First-principles data

When Sc3IrIn2Al3 in P-62m is calculated with r²SCAN, the resistivity from phonons at 300 K (in the basal plane) is 24.34 μΩ cm, the resistivity from phonons at 300 K (along c) is 21.64 μΩ cm, the electron-phonon coupling constant λ is 0.199 and the electrons' mean free path at 300 K is 11.01 nm. When BaLa3Al8 in P3m1 is calculated with r²SCAN, the volume is 23.2 Å³ per atom.